| Compound | Symmetry | System | Method | Computed direct gap E_g,dir [eV] |
|---|---|---|---|---|
| Cd2Zn3S4Se | R3m | - | HSE06 | 2.416 |
| ZrSiC2 | P3m1 | at 10 GPa | r2SCAN | 1.006 |